formula	symmetry	case	method	remark	result
InAlAsSb	#156	neutral In-on-As antisite, 36-site supercell, all Δμ = 0 relative to the elemental phases	PET-OMat-S (machine-learned potential)	-	formation energy 2.09 eV
Ca2PtAl3	R-3m	-	r2SCAN	-	density of states within about 0.4 eV of the Fermi level 0.415 states/eV per atom
intermetallic Ti7Co3	#186	neutral Ti monovacancy (site 2 of 3), 40 atoms/cell	r2SCAN	-	density of states within about 0.4 eV of the Fermi level 1.154 states/eV per atom
Hf4AlGaS (hafnium aluminum gallium sulfide)	#2	-	PET-OMAD-S (machine-learned potential)	-	volume 18.6 Å³/atom
PtPd6Au	P4/mmm	neutral Pd vacancy (next to 4 Au and 8 Pd), 32-atom cell	HISS	-	density of states within about 0.4 eV of the Fermi level 0.895 states/eV per atom
Sr2NiGe2 (strontium nickel germanide)	#12	-	HSE06	-	density of states within about 0.2 eV of the Fermi level 0.506 states/eV per atom
LiGe2As3	#44	-	PBEsol	-	bulk modulus 47 GPa
Zr3Te (zirconium telluride)	#123	-	HSE06	doubtful: it includes the strain energy of another functional's geometry	formation energy -0.50 eV/atom